Computed values

## clean TiO2 anatase (101), ordered monolayer of the thiol C10H5F17S (R-SH → RS* + H*, R = 1H,1H,2H,2H-perfluorodecyl, H* on a surface anion), 2.58 molecules per nm², 1 per cell
rev-vdW-DF2 results
remark: this kind of calculation missed its lab check; such changes were mostly too negative; protons moved, so the layer isn't quite the equation's product
change in work function on coating (the step in the vacuum level, with no band bending): -0.63 eV

## wurtzite GaN, gallium on the nitrogen site (Ga_N), in its lowest form at each charge
hybrid DFT (HSE06) results
remark: it may have changed its form; not checked against measurements
change in formation energy at -1% strain under uniaxial stress along [100] in the most favourable orientation (charge -1, Fermi level at the valence band top): 0 meV

## CH2CHCCH adsorbed on Mo(321)
detailed balance with unit sticking on rev-vdW-DF2 results
remark: this method missed its lab check on binding energies
log10 of the desorption rate constant in s⁻¹ (200 °C): -34.3
log10 of the desorption rate constant in s⁻¹ (300 °C): -24.9
log10 of the desorption rate constant in s⁻¹ (400 °C): -18.4

## gas-phase reaction AsH2(NHtBu) → AsH2(NH2) + Me2C=CH2
transition-state theory on PBE0-D3(BJ) results
remark: not checked against measurements
log10 of the high-pressure rate constant in s⁻¹ (200 °C): -16.2
log10 of the high-pressure rate constant in s⁻¹ (300 °C): -11.0
log10 of the high-pressure rate constant in s⁻¹ (400 °C): -7.3

## amorphous oxide with a metal composition of In:Ga:Zn = 2:1:3, Ga atom (neighbours O at 1.80, 1.85 and 1.89 Å; nearest metal Zn at 2.73 Å; 2.25 Å from the defect) with the most spin in its sphere at an O vacancy holding one H (charge 0; as H on metal; the missing O was bonded to 2 In, 1 Ga and 1 Zn; nearest metals Zn at 2.1 Å, In at 2.2 Å, In at 2.2 Å, Ga at 2.2 Å and Zn at 3.4 Å)
LAK on r²SCAN geometries results
remark: not checked against measurements; a learned potential made the glass; the isotropic part lacks core polarization; this form is never the stable one in HSE06
isotropic ⁶⁹Ga hyperfine coupling: 1010 MHz
principal ⁶⁹Ga hyperfine value (smallest in size): 944 MHz
principal ⁶⁹Ga hyperfine value (middle in size): 947 MHz
principal ⁶⁹Ga hyperfine value (largest in size): 1137 MHz

## near-interface Si dangling bond (three Si–C back bonds) in model 3 of polar-face 4H-SiC/SiO2 after F addition, 0.7 Å into the 4H-SiC from interface 1, the Si face, (0001), of 4H-SiC against SiO2
DFT (r2SCAN) results
remark: one site in one model; the site was built around H, so may be tight; a lower structure may be missing; not checked against measurements
binding energy (positive if bound) relative to a free F atom (charge 0 before and after): 6.65 eV
binding energy (positive if bound) relative to a free F atom (Fermi level at the VBM of 4H-SiC): 5.58 eV
binding energy (positive if bound) relative to a free F atom (Fermi level at mid-gap of 4H-SiC): 6.65 eV
binding energy (positive if bound) relative to a free F atom (Fermi level at the CBM of 4H-SiC): 6.48 eV

## amorphous In-Ga-Zn oxide (In:Ga:Zn = 4:2:3), O atom (bonded to 2 In, 1 Ga and 1 Zn at 1.92 to 2.30 Å), defect-free, quenched sample 2
LAK on r²SCAN geometries results
remark: such values missed their lab check; a learned potential made the glass
quadrupole coupling C_Q of ¹⁷O: -2.53 MHz

## amorphous InGaZnO4 quenched at 270 K/ps, Ga atom (bonded to 5 O; 3.61 Å from the defect) at interstitial H (charge -1; as a hydroxyl; nearest metals Ga at 2.2 Å, In at 2.6 Å, In at 2.6 Å, Zn at 2.9 Å and In at 3.4 Å)
DFT (r2SCAN) results
remark: such values missed their lab check; a learned potential made the glass; it may ionize in a larger cell; metals trap two of the electrons, and in HSE06 such forms are almost never as stable as charge +1
quadrupole coupling C_Q of ⁷¹Ga: 12.0 MHz
field-gradient asymmetry η: 0.75

## [BiCl(H2O)7]²⁺(aq), dodecahedral, singlet
B3LYP-D4/C-PCM with 12 explicit outer waters results
mean bond length from Bi to Cl: 2.774 Å
mean bond length from Bi to water: 2.567 Å
number of hydrogen bonds donated to the outer waters: 13
number of hydrogen bonds accepted from the outer waters: 7

## α-cristobalite SiO2(101) slab with 4.9 Si-bound CH3 per nm² of surface, F atom (in FXe; bonded to Xe) of reacted XeF2 (split into CH3FXe (with CH3 from the slab, with no bond to the surface) and F (on Si)), coverage 0.61 per nm²
r²SCAN ΔSCF on r²SCAN+rVV10 geometries results
remark: its lab check passed, but had no case like this; other products may be lower
core-level F 1s binding energy (from the vacuum level of the adsorbate-free surface, calibrated to one measured line): 687.11 eV

## wurtzite ZnO, substitutional carbon on the oxygen site (C_O), neutral, 2 unpaired electrons, 1e20 defects/cm³
PBEsol (partly with r²SCAN force constants) + T-matrix and Boltzmann transport results
remark: the same calculation in r2SCAN missed its lab check; leaves out scattering by the defect's spin or reorientation; the change in the bonds probably reaches beyond the atoms calculated; from a small supercell, whose images affect the defect strongly
mean phonon-defect scattering rate from the mass change alone (1.5 THz): 0.0031 ns⁻¹
mean phonon-defect scattering rate from the mass change alone (2 THz): 0.0095 ns⁻¹
mean phonon-defect scattering rate from the mass change alone (3 THz): 0.074 ns⁻¹
mean phonon-defect scattering rate from the mass change alone (4 THz): 0.062 ns⁻¹

## clean RuAl(110) slab, surface Ru atom (bonded to H, 6 Al and 4 Ru, and to Si of the adsorbate; 0.1 Å above the adsorbate-free surface's top heavy atom; one of 2 alike) beside reacted SiH3(NMe2) (split into C2H7NSi (on Al and Ru) and 2 × H (on Ru)), coverage 1.00 per nm²
r²SCAN ΔSCF on r²SCAN+rVV10 geometries results
remark: its lab check passed, but had no case like this; other products may be lower
core-level Ru 3d5/2 binding-energy shift (relative to the substrate's own line): 0.28 eV
initial-state part of the Ru 3d5/2 shift (relative to the substrate's own line): 0.20 eV
final-state (screening) part of the Ru 3d5/2 shift (relative to the substrate's own line): 0.08 eV